double perovskite FeCoLa$_2$O$_6$ (space group P2$_1$/c, monoclinic) was studied in r2SCAN+U shifted to the HSE06 gap, where its RI (λ = 589 nm, ⊥ ab plane) equals 2.46, its b-axis refractive index at 589 nm equals 2.46 and its refractive index at 589 nm for light polarized along a equals 2.49.

Cu$_2$O(110) [Pn-3m] deposited on PbSe(110) [Fm-3m] was studied in r2SCAN+rVV10, where its interface dipole barrier equals 0.39 eV.

Within HSE06 + SOC, hole transport in Ba(OH)Br·2H$_2$O (space group P4/nmm, tetragonal) is found to have a Seebeck coefficient S at T = 900 K and doping concentration 1e+18 cm⁻³ of 790 μV/K, a Seebeck coefficient S at T = 900 K and doping concentration 1e+19 cm⁻³ of 592 μV/K, a Seebeck coefficient S at T = 900 K and doping concentration 1e+20 cm⁻³ of 394 μV/K and a Seebeck coefficient S at T = 900 K and doping concentration 1e+21 cm⁻³ of 197 μV/K.

A niobium-on-zirconium substitution (Nb$_{\mathrm{Zr}}$) in ZrPO$_4$F (space group C2/c, monoclinic) (at the allowed chemical potentials that minimize its formation energy) was studied in r2SCAN with HSE06 band edges, where its E$_f$(q = +1, E$_F$ = E$_{VBM}$) equals -2.95 eV, its E$_f$(q = 0, E$_F$ = E$_{VBM}$) equals 0.80 eV, its E$_f$(q = -1, E$_F$ = E$_{VBM}$) equals 5.75 eV, its E$_f$(q = -2, E$_F$ = E$_{VBM}$) equals 12.03 eV and its E$_f$(q = -3, E$_F$ = E$_{VBM}$) equals 18.80 eV.